1. Ru$_{3}$AgNi$_{2}$ intermetallic (space group P3m1): BEEF-vdW N(E) within ~0.2 eV of E$_{F}$ 1.158 states/eV per atom, near-E$_{F}$ spin polarization -41.18 %, largest on-site spin moment 0.504 Bohr magnetons
2. scandium aluminum nitride (Sc$_{5}$Al$_{2}$N$_{7}$) (space group R$\bar{3}$m), biaxial ε$_{∥}$ = +1%, (0001) plane: PBEsol lowest ω$_{opt}$(Γ) (< 0 if imaginary) 90.71 cm^-1, mean κ$_{lat}$ (T = 300 K) 17.24 W/(m·K), phonon thermal conductivity perpendicular to the c-axis at 300 K 17.31 W/(m·K), phonon thermal conductivity along the c-axis at 300 K 17.08 W/(m·K), Tr(κ$_{L}$)/3 at 300 K with zero isotopic mass variance 17.24 W/(m·K)
3. Ag2ZnSiS4 (space group I-42m): r2SCAN+SOC calculated minimum vertical band gap 1.769 eV; vs expt.: Ag2ZnSiS4 (Pc): optical gap 3.28 eV
4. yttrium tungsten oxide (YWO$_{4}$) (space group Cmmm), biaxial ε$_{∥}$ = -2%, (001) plane: r2SCAN atomic volume 12.7 Å³ per atom
5. W$_{2}$IrRh intermetallic (space group P4/mmm): LDA ΔE$_{f}$ -0.24 eV per atom
6. RbAuF6 (space group R-3m), on the lattice of CsAuF6: HSE06 calculated band gap 4.73 eV
7. titanium boride (Ti$_{3}$B$_{4}$) (space group Immm): HSE03 N(E) within ~0.2 eV of E$_{F}$ 0.250 states/eV per atom
8. zinc oxide (ZnO) (space group F$\bar{4}$3m): HSE06 highest Γ-point phonon frequency of the simulation cell 558.6 cm^-1
9. silver fluoride (AgF$_{3}$) (space group P6$_{3}$22): r2SCAN atomic volume 13.6 Å³ per atom
10. ordered In$_{0.6}$Ga$_{0.4}$P$_{0.4}$Sb$_{0.6}$ (space group C2), biaxial ε$_{∥}$ = -0.8%, (010) plane: r2SCAN atomic volume 28.3 Å³ per atom
11. In$_{3}$BPSb$_{3}$ (space group R3m): PET-OMat-S (machine-learned potential) atomic volume 29.2 Å³ per atom
12. ordered Ga$_{0.25}$Al$_{0.75}$P$_{0.5}$Sb$_{0.5}$ (space group P$\bar{4}$m2): rev-vdW-DF2 (remark: without LO-TO splitting) highest-frequency Γ mode without LO–TO splitting 395 cm^-1
13. K3La3S3Te2Se (space group Cm): BEEF-vdW ΔE$_{f}$ -1.81 eV per atom
14. SbRh$_{3}$ (space group Pm$\bar{3}$m), biaxial ε$_{∥}$ = -1.2%, (001) plane: PBEsol atomic volume 14.7 Å³ per atom
15. RbCdYBr5Cl (space group P1), +2% uniaxial strain along [001]: HSE06+BSE E$_{b}$ (lowest direct exciton) 0.992 eV, E$_{X}$ (lowest bright state) 3.686 eV, n at 589 nm including e–h interaction 1.939
16. zirconium rhodium bismuth antimonide (Zr$_{2}$Rh$_{2}$BiSb) (space group P$\bar{4}$m2): PBEsol+DMFT max. long-lived d moment (PM state) 0.000 Bohr magnetons, largest instantaneous d-shell moment m$_{inst}$ 1.167 Bohr magnetons
17. zirconium telluride (ZrTe$_{2}$) (space group P2$_{1}$/m): SCAN calculated band gap 0.20 eV
18. zinc tin sulfide (ZnSnS$_{2}$) (space group C2/m): HSE06 calculated minimum vertical band gap 1.221 eV, orientationally averaged effective hole mass (harmonic average) 0.361 m0
19. lithium tantalum oxide (Li$_{7}$TaO$_{6}$) (space group R3), biaxial ε$_{∥}$ = -0.75%, (11$\bar{2}$0) plane: SevenNet-0 (machine-learned potential) total energy per atom referenced to zero strain 0.536 meV/atom, direction-averaged in-plane stress σ$_{ip}$ (positive for tension) -1.204 GPa
20. ordered Zr$_{2}$In$_{0.5}$Al$_{0.5}$ (space group P$\bar{6}$m2): SOGGA11 N(E) within ~0.2 eV of E$_{F}$ 1.043 states/eV per atom
21. europium cobalt germanide (EuCoGe$_{3}$) (space group I4mm): PBEsol+U+SOC total magnetic moment per atom 1.37 μ_B/atom
22. Al$_{2}$BP$_{3}$ (space group I$\bar{4}$m2), +6.75% shear, axes [110] and [001]: PBEsol calculated band gap 0.43 eV
23. WRh$_{4}$ intermetallic (space group I4/mmm): MS-B86bl atomic volume 14.1 Å³ per atom
24. Al2SnSe (space group I-42d), +1% biaxial strain in the (110) plane: vdW-DF2 atomic volume 30.9 Å³ per atom